Relaxed structures from a DFT study of Ge on As's site at the B core of the 90° Shockley partial in BAs (F-43m)

They can include metastable forms and reference structures, such as a clean host or a free molecule. Learned potentials proposed many of the starting structures, and made any amorphous part.

The defect in the dipole's cell (As287B288Ge, net moment 1 μB), relaxed in r2SCAN:
576
Lattice="16.5858 -16.6472 0.0114 18.557 16.6472 -0.0169 0 0 13.5337" pbc="T T T"
As 17.328 -14.204 0.023
B 19.24 -13.495 0.022
As 13.286 -11.438 0.018
As 19.153 -11.424 0.016
B 15.239 -10.735 0.019
B 21.07 -10.705 0.01
As 9.282 -8.672 0.02
As 15.203 -8.652 0.015
As 21.041 -8.652 0.008
B 17.162 -7.964 0.013
As 17.179 -5.888 0.012
As 22.988 -5.92 0.003
B 24.933 -5.263 0.019
B 7.261 -5.164 0.015
B 13.261 -5.166 0.012
B 19.144 -5.203 0.008
As 24.965 -3.211 0.03
As 13.346 -3.076 0.016
As 19.225 -3.129 0.008
B 21.198 -2.451 0
B 3.213 -2.43 0.025
B 15.36 -2.415 0.004
As 15.577 -0.339 0.021
B 0.985 0.355 0.032
B 17.561 0.352 0.003
As 17.795 2.424 0.008
As 29.997 2.379 0.018
As 6.489 2.487 0.002
As 12.067 2.55 0.018
B 25.824 3.016 0.036
B 19.784 3.118 0.005
B 31.938 3.13 0.012
B 14.003 3.178 0.007
As 25.849 5.136 0.018
As 14.078 5.227 0.007
As 19.89 5.194 0.006
B 16.021 5.903 0.005
B 21.872 5.876 0.009
B 27.84 5.85 0.007
As 10.252 7.974 -0.007
As 16.053 7.963 0.005
As 21.906 7.963 0.007
B 12.191 8.634 0.014
B 17.993 8.66 0.003
B 23.875 8.657 0.012
As 12.183 10.674 0.031
As 17.976 10.731 0.002
As 23.862 10.756 0.005
B 14.104 11.372 -0.004
B 19.913 11.433 0.002
As 19.836 13.509 0.002
B 15.941 14.179 -0.006
B 26.906 -2.584 0.108
As 2.988 -0.338 0.063
B 6.744 0.395 0.069
B 11.615 0.565 0.288
As 27.212 -0.588 0.411
B 9.957 0.55 0.971
As 29.49 -0.556 1.546
As 9.324 2.537 1.527
Ge 10.309 -2.975 1.577
B 7.364 5.96 1.643
As 14.408 -14.212 1.712
B 16.335 -13.499 1.714
As 16.237 -11.426 1.709
As 22.04 -11.4 1.692
B 12.257 -10.777 1.709
B 18.173 -10.73 1.707
As 12.235 -8.663 1.702
As 18.137 -8.659 1.703
As 23.933 -8.654 1.679
B 8.285 -7.961 1.712
B 14.212 -7.964 1.708
B 20.08 -7.963 1.7
B 25.875 -8.008 1.695
As 25.874 -5.978 1.705
As 14.228 -5.869 1.707
As 20.096 -5.899 1.7
As 8.299 -5.834 1.7
B 16.213 -5.192 1.705
B 22.046 -5.221 1.696
B 10.275 -5.121 1.666
As 22.113 -3.154 1.697
As 4.245 -3.102 1.718
As 16.295 -3.112 1.707
B 29.701 -2.583 1.697
B 24.065 -2.494 1.714
B 6.203 -2.368 1.726
B 18.286 -2.427 1.699
B 12.378 -2.345 1.681
As 18.483 -0.354 1.69
As 24.238 -0.409 1.682
B 20.485 0.341 1.667
B 33.23 0.348 1.685
B 14.699 0.373 1.724
As 14.906 2.444 1.7
As 20.744 2.41 1.69
As 3.64 2.454 1.706
B 28.872 2.985 1.706
B 16.866 3.129 1.7
B 22.78 3.075 1.692
B 5.518 3.192 1.686
B 11.178 3.296 1.681
As 28.828 5.125 1.697
As 16.967 5.199 1.697
As 22.858 5.167 1.697
As 11.204 5.304 1.69
B 24.857 5.834 1.718
B 13.142 5.931 1.697
B 18.928 5.892 1.697
As 13.158 7.969 1.704
As 18.966 7.968 1.696
As 24.876 7.955 1.704
B 15.089 8.654 1.697
B 20.924 8.664 1.697
As 15.072 10.71 1.697
As 20.91 10.747 1.696
B 16.993 11.418 1.693
B 22.864 11.457 1.697
As 16.919 13.486 1.687
B 18.828 14.199 1.691
As 18.616 16.291 1.698
B 27.804 -5.323 1.754
As 27.799 -3.295 1.798
As 12.744 -0.284 1.759
B 3.964 0.375 1.766
As 26.739 2.315 1.776
As 6.033 -0.27 1.859
B 26.194 0.284 1.938
As 9.857 -0.241 3.001
B 8.351 3.267 3.248
B 9.373 -2.319 3.308
As 32.278 -0.383 3.344
B 23.304 0.304 3.345
B 30.236 0.311 3.317
As 8.331 5.294 3.316
As 17.332 -14.203 3.405
B 19.242 -13.491 3.406
As 13.281 -11.445 3.399
As 19.152 -11.425 3.398
B 15.237 -10.741 3.399
B 21.072 -10.722 3.39
As 9.28 -8.676 3.4
As 15.203 -8.658 3.396
As 21.038 -8.666 3.389
B 11.252 -7.95 3.395
B 17.162 -7.968 3.395
B 22.97 -7.985 3.376
As 17.18 -5.892 3.393
As 22.973 -5.945 3.385
As 11.253 -5.829 3.365
B 24.915 -5.32 3.39
B 13.249 -5.153 3.398
B 19.143 -5.203 3.391
B 7.307 -5.11 3.398
As 24.929 -3.301 3.397
As 30.64 -3.21 3.408
As 13.311 -3.054 3.394
As 19.224 -3.131 3.389
As 7.295 -2.969 3.398
B 3.197 -2.434 3.401
B 15.342 -2.409 3.407
B 21.188 -2.447 3.385
As 21.351 -0.371 3.371
As 2.971 -0.342 3.414
As 15.557 -0.334 3.437
B 0.994 0.357 3.391
B 11.791 0.393 3.432
B 17.567 0.353 3.408
As 17.8 2.425 3.391
As 23.715 2.364 3.414
As 29.966 2.386 3.378
As 6.468 2.55 3.391
As 12.033 2.482 3.368
B 13.98 3.142 3.389
B 19.791 3.116 3.385
B 31.926 3.12 3.379
As 25.843 5.13 3.435
As 14.066 5.208 3.387
As 19.894 5.195 3.386
B 27.839 5.842 3.398
B 16.014 5.891 3.388
B 21.879 5.879 3.387
B 10.251 5.962 3.375
As 10.252 7.989 3.386
As 16.048 7.955 3.387
As 21.914 7.972 3.387
B 12.194 8.634 3.4
B 17.989 8.655 3.387
B 23.889 8.674 3.391
As 12.189 10.667 3.42
As 17.972 10.726 3.385
As 23.887 10.787 3.386
B 14.101 11.381 3.396
B 19.908 11.427 3.385
As 19.828 13.502 3.381
B 15.938 14.18 3.377
B 26.826 -2.596 3.506
B 25.813 3.009 3.478
B 6.922 0.551 3.681
As 26.515 -0.593 3.811
B 8.569 0.538 4.389
As 24.225 -0.566 4.929
As 9.197 2.516 4.926
As 10.283 -2.994 5.038
B 33.22 0.347 5.048
B 7.371 5.951 5.03
As 14.393 -14.216 5.09
B 16.326 -13.506 5.095
As 16.232 -11.431 5.092
As 22.037 -11.392 5.09
B 12.282 -10.748 5.092
B 18.17 -10.735 5.09
As 12.252 -8.652 5.082
As 18.133 -8.664 5.087
As 23.936 -8.655 5.065
B 8.288 -7.965 5.093
B 14.221 -7.957 5.087
B 20.074 -7.973 5.082
B 25.873 -7.992 5.086
As 25.874 -5.96 5.096
As 14.236 -5.868 5.081
As 20.086 -5.913 5.082
As 8.289 -5.84 5.087
B 27.808 -5.308 5.123
B 16.219 -5.192 5.085
B 22.031 -5.244 5.076
B 10.274 -5.125 5.067
As 22.082 -3.195 5.077
As 4.219 -3.122 5.089
As 16.308 -3.116 5.085
B 24.023 -2.58 5.073
B 29.66 -2.507 5.087
B 6.151 -2.374 5.083
B 18.296 -2.426 5.083
B 12.337 -2.349 5.112
As 18.495 -0.352 5.09
As 29.479 -0.412 5.056
B 20.475 0.347 5.071
B 3.844 0.371 5.119
B 14.579 0.372 5.141
As 14.887 2.44 5.089
As 20.732 2.418 5.082
As 3.636 2.46 5.087
B 16.86 3.122 5.081
B 22.75 3.098 5.084
B 28.953 3.088 5.097
B 5.522 3.211 5.088
B 11.132 3.172 5.056
As 11.178 5.234 5.061
As 16.964 5.196 5.08
As 22.848 5.182 5.085
As 28.878 5.178 5.085
B 13.122 5.898 5.08
B 18.927 5.887 5.079
B 24.845 5.858 5.102
As 13.148 7.948 5.087
As 18.964 7.963 5.078
As 24.872 7.967 5.088
B 15.085 8.637 5.079
B 20.922 8.656 5.079
As 15.073 10.692 5.078
As 20.904 10.738 5.076
B 16.991 11.416 5.076
B 22.854 11.443 5.077
As 16.922 13.489 5.071
B 18.835 14.2 5.073
As 18.63 16.292 5.06
As 27.798 -3.276 5.159
As 5.797 -0.289 5.167
As 12.497 -0.259 5.234
As 26.986 2.349 5.165
B 27.529 0.306 5.326
As 8.673 -0.266 6.402
B 9.142 -2.337 6.675
As 21.43 -0.38 6.728
As 32.355 -0.375 6.749
B 23.483 0.305 6.701
B 30.413 0.306 6.717
As 23.754 2.373 6.745
B 8.348 3.249 6.658
As 8.323 5.279 6.714
As 17.328 -14.204 6.79
B 19.24 -13.496 6.789
As 13.287 -11.44 6.786
As 19.153 -11.424 6.782
B 15.239 -10.736 6.786
B 21.07 -10.705 6.776
As 9.282 -8.674 6.786
As 15.203 -8.653 6.781
As 21.041 -8.651 6.774
B 11.256 -7.96 6.771
B 17.162 -7.965 6.78
B 22.978 -7.967 6.759
As 17.18 -5.889 6.779
As 22.988 -5.919 6.77
As 11.27 -5.849 6.752
B 24.933 -5.263 6.786
B 7.257 -5.17 6.78
B 13.264 -5.172 6.775
B 19.144 -5.203 6.775
As 24.966 -3.211 6.796
As 30.642 -3.225 6.762
As 7.189 -3.075 6.772
As 13.341 -3.085 6.771
As 19.227 -3.129 6.775
B 21.199 -2.451 6.767
B 3.21 -2.43 6.793
B 15.357 -2.415 6.774
As 2.987 -0.339 6.83
As 15.574 -0.34 6.787
B 0.985 0.355 6.799
B 6.741 0.391 6.84
B 17.56 0.351 6.77
As 17.794 2.423 6.775
As 29.997 2.378 6.784
As 6.491 2.486 6.77
As 12.066 2.551 6.789
B 25.824 3.016 6.803
B 19.783 3.118 6.772
B 31.938 3.129 6.779
B 14.003 3.177 6.774
As 25.849 5.135 6.784
As 14.078 5.227 6.775
As 19.889 5.194 6.773
B 27.84 5.848 6.774
B 10.25 5.941 6.75
B 16.021 5.903 6.772
B 21.872 5.876 6.776
As 10.252 7.974 6.759
As 16.053 7.963 6.773
As 21.905 7.962 6.774
B 12.19 8.634 6.781
B 17.993 8.66 6.77
B 23.874 8.656 6.779
As 12.182 10.674 6.798
As 17.975 10.731 6.769
As 23.858 10.754 6.772
B 14.104 11.372 6.763
B 19.912 11.432 6.769
As 19.834 13.509 6.769
B 15.94 14.179 6.76
B 26.907 -2.584 6.875
B 11.607 0.567 7.056
As 27.213 -0.589 7.177
B 9.952 0.56 7.754
As 29.49 -0.556 8.312
As 9.326 2.539 8.293
As 23.933 -8.653 8.444
B 10.282 -5.123 8.421
As 10.305 -3.003 8.359
B 12.388 -2.354 8.448
As 24.238 -0.409 8.449
B 20.485 0.341 8.433
B 11.178 3.301 8.45
B 7.363 5.962 8.408
As 14.408 -14.213 8.479
B 16.334 -13.499 8.481
As 16.237 -11.427 8.476
As 22.04 -11.399 8.458
B 12.257 -10.779 8.476
B 18.173 -10.73 8.473
As 12.236 -8.666 8.469
As 18.138 -8.659 8.47
B 8.291 -7.961 8.479
B 14.212 -7.966 8.474
B 20.08 -7.963 8.467
B 25.875 -8.007 8.461
As 25.874 -5.978 8.471
As 14.229 -5.871 8.473
As 20.096 -5.899 8.466
As 8.291 -5.835 8.467
B 27.804 -5.323 8.521
B 16.214 -5.193 8.472
B 22.046 -5.221 8.463
As 22.114 -3.154 8.464
As 4.241 -3.103 8.486
As 16.295 -3.113 8.473
B 29.701 -2.583 8.464
B 24.066 -2.494 8.48
B 6.197 -2.367 8.498
B 18.286 -2.427 8.466
As 18.483 -0.354 8.457
As 12.73 -0.282 8.531
B 33.23 0.348 8.452
B 3.962 0.375 8.534
B 14.697 0.365 8.49
As 26.739 2.315 8.543
As 14.901 2.44 8.468
As 20.744 2.411 8.456
As 3.639 2.454 8.473
B 28.872 2.985 8.472
B 16.864 3.126 8.467
B 22.78 3.076 8.459
B 5.517 3.194 8.452
As 28.828 5.123 8.464
As 16.965 5.198 8.464
As 22.858 5.168 8.464
As 11.205 5.306 8.458
B 24.859 5.835 8.485
B 13.142 5.933 8.464
B 18.927 5.891 8.464
As 13.159 7.97 8.471
As 18.965 7.967 8.463
As 24.878 7.957 8.471
B 15.089 8.655 8.464
B 20.923 8.663 8.464
As 15.072 10.71 8.464
As 20.909 10.746 8.463
B 16.992 11.418 8.46
B 22.862 11.457 8.465
As 16.917 13.486 8.454
B 18.826 14.199 8.458
As 18.615 16.291 8.464
As 27.8 -3.295 8.565
As 6.03 -0.268 8.63
B 26.194 0.283 8.705
As 9.848 -0.236 9.79
B 8.348 3.275 10.014
B 22.97 -7.985 10.143
As 11.257 -5.828 10.142
B 9.408 -2.3 10.059
As 21.352 -0.371 10.137
As 32.278 -0.383 10.111
B 23.304 0.304 10.111
B 30.236 0.311 10.084
As 29.966 2.386 10.145
As 12.029 2.481 10.137
B 31.926 3.119 10.146
As 8.33 5.297 10.08
B 10.25 5.966 10.142
As 19.826 13.502 10.147
B 15.937 14.181 10.144
As 17.332 -14.203 10.171
B 19.242 -13.491 10.173
As 13.282 -11.446 10.166
As 19.152 -11.425 10.165
B 15.237 -10.741 10.166
B 21.072 -10.722 10.157
As 9.28 -8.678 10.168
As 15.203 -8.658 10.164
As 21.038 -8.666 10.156
B 17.162 -7.968 10.162
B 11.251 -7.949 10.157
As 17.181 -5.892 10.16
As 22.973 -5.945 10.152
B 24.915 -5.32 10.157
B 13.253 -5.157 10.167
B 19.143 -5.204 10.158
B 7.309 -5.108 10.168
As 24.929 -3.301 10.164
As 30.64 -3.209 10.175
As 13.311 -3.061 10.174
As 19.225 -3.132 10.155
As 7.296 -2.971 10.162
B 3.193 -2.434 10.168
B 15.343 -2.407 10.17
B 21.189 -2.447 10.151
As 2.969 -0.341 10.181
As 15.557 -0.334 10.204
B 0.993 0.357 10.158
B 11.791 0.395 10.206
B 17.567 0.352 10.174
As 17.799 2.425 10.158
As 23.715 2.364 10.181
As 6.466 2.556 10.158
B 25.814 3.009 10.244
B 13.977 3.142 10.157
B 19.791 3.116 10.152
As 25.843 5.13 10.202
As 14.065 5.208 10.154
As 19.894 5.195 10.153
B 27.839 5.842 10.165
B 16.013 5.89 10.155
B 21.879 5.879 10.154
As 10.252 7.991 10.153
As 16.047 7.954 10.154
As 21.914 7.972 10.153
B 12.194 8.636 10.167
B 17.989 8.654 10.154
B 23.89 8.675 10.159
As 12.189 10.668 10.187
As 17.971 10.726 10.152
As 23.886 10.787 10.153
B 14.101 11.382 10.163
B 19.907 11.427 10.152
B 26.827 -2.596 10.273
B 6.92 0.56 10.453
As 26.515 -0.592 10.577
B 8.565 0.555 11.161
As 24.226 -0.566 11.696
As 9.19 2.521 11.691
As 23.937 -8.655 11.832
As 12.252 -8.649 11.849
B 20.074 -7.973 11.849
As 20.086 -5.913 11.849
B 22.031 -5.245 11.844
B 10.275 -5.119 11.841
As 22.082 -3.195 11.844
As 10.287 -2.995 11.812
B 24.023 -2.58 11.84
B 18.296 -2.426 11.847
As 29.48 -0.412 11.823
B 20.475 0.347 11.837
B 33.22 0.347 11.815
As 20.732 2.418 11.849
B 16.86 3.122 11.848
B 11.129 3.176 11.823
As 11.177 5.235 11.828
As 16.964 5.196 11.847
B 13.121 5.899 11.846
B 18.927 5.887 11.846
B 7.37 5.951 11.796
As 18.964 7.963 11.845
B 15.085 8.637 11.846
B 20.922 8.656 11.846
As 15.074 10.692 11.845
As 20.905 10.739 11.843
B 16.991 11.416 11.843
B 22.855 11.444 11.844
As 16.922 13.489 11.838
B 18.835 14.2 11.84
As 18.63 16.292 11.828
As 14.393 -14.215 11.857
B 16.326 -13.505 11.862
As 16.232 -11.431 11.86
As 22.037 -11.39 11.857
B 12.281 -10.746 11.857
B 18.17 -10.735 11.857
As 18.133 -8.664 11.854
B 8.289 -7.963 11.861
B 14.221 -7.956 11.854
B 25.873 -7.991 11.854
As 25.874 -5.959 11.863
As 14.236 -5.867 11.854
As 8.291 -5.839 11.857
B 27.808 -5.308 11.89
B 16.219 -5.192 11.852
As 27.798 -3.276 11.927
As 4.219 -3.121 11.851
As 16.309 -3.115 11.851
B 29.66 -2.507 11.855
B 6.151 -2.372 11.852
B 12.339 -2.35 11.888
As 18.496 -0.352 11.857
As 5.794 -0.287 11.935
B 3.843 0.372 11.886
B 14.581 0.371 11.909
As 26.987 2.349 11.932
As 14.887 2.439 11.856
As 3.635 2.46 11.854
B 22.75 3.098 11.851
B 28.954 3.089 11.864
B 5.52 3.213 11.855
As 22.848 5.182 11.851
As 28.879 5.178 11.852
B 24.846 5.859 11.869
As 13.147 7.949 11.854
As 24.872 7.968 11.855
As 12.502 -0.261 12.003
B 27.529 0.307 12.093
As 8.669 -0.266 13.154
B 9.143 -2.324 13.444
B 8.345 3.25 13.424
B 11.257 -7.957 13.537
B 22.978 -7.968 13.527
As 11.266 -5.841 13.531
As 30.642 -3.225 13.53
As 7.198 -3.068 13.531
As 21.43 -0.38 13.495
As 32.355 -0.375 13.516
B 23.483 0.305 13.467
B 30.413 0.306 13.484
As 23.754 2.373 13.512
As 8.323 5.28 13.483
B 10.25 5.942 13.517
